r²SCAN+rVV10 run on Cu2EuKTe4 in P4mm, (101) surface plane, terminated by Te over Te and Cu finished: vacuum work function = 4.7 eV